DFT results

crystal  case  method  remark  quadrupole coupling C_Q of ¹⁷O [MHz]  field-gradient asymmetry η
a-InGaZnO4 at a low density of 5.24 g/cm³  O atom (bonded to 2 In, 1 Ga and 1 Zn; 3.82 Å from the defect) at an O vacancy (charge +2; the missing O was bonded to 2 In, 1 Ga and 1 Zn; nearest metals Zn at 1.9 Å, Ga at 2.0 Å, In at 2.3 Å, In at 3.1 Å and In at 3.6 Å)  r2SCAN  such values missed their lab check; a learned potential made the glass; includes a lasting rearrangement of the glass  -3.40  0.44